Task: estimate the hybrid DFT (HSE06) result for the Mg interstitial (Mg(i)) in 4H-SiC [#186] (4H polytype, charge state +2) (remark: from a small supercell, whose images affect the defect strongly).
Answer: distance from Mg to C (the 3 nearest C) 2.02 Å, stretching force constant between Mg and C (the 3 nearest C) 8.4 eV/Å², distance from Mg to Si (the 3 nearest Si) 2.23 Å, stretching force constant between Mg and Si (the 3 nearest Si) 12.7 eV/Å², distance from Mg to C (the 4th to 6th nearest C) 2.37 Å and stretching force constant between Mg and C (the 4th to 6th nearest C) 0.1 eV/Å²